Calculated properties

Si<sub>0.5</sub>Ge<sub>0.5</sub>(100)-p(2×2) (clean, buckled dimers), one impact of a neutral 50 eV Ar atom, incident along the normal, aimed at a point 0.1 Å from the highest atom, which is Ge, on a line that passes 0.09 Å from Ge at the top and 1.84 Å from Ge 1.7 Å below the top, slab at 0 K by r2SCAN molecular dynamics (remark: one trajectory, not a mean) -> closest approach of the projectile to any Ge atom 1.31 Å, closest approach of the projectile to any Si atom 3.11 Å, greatest recoil energy of any of the slab's Si atoms 11.75 eV, greatest recoil energy of any of the slab's Ge atoms 43.13 eV